Crystal & Symmetry & Case & Method & Result \\
\hline
LaMn2Al2C & P4/mmm & - & DFT-PBEsol & DOS near E$_{F}$ (about ±0.4 eV) 0.593 states/eV per atom; spin polarization near E$_{F}$ -16.33 %; maximum local spin moment 0.886 Bohr magnetons \\
trigonal TaSi$_{2}$ & P3$_{1}$12 & Zn$_\text{Si}$, 1 in 18 & DFT-PBEsol & DOS near E$_{F}$ (about ±0.4 eV) 0.283 states/eV per atom \\